crystal, space group, theory, density of states within about 0.4 eV of the Fermi level [states/eV per atom]
Ta2WO6, C2/m, r2SCAN+D3(BJ)-ATM, 0.473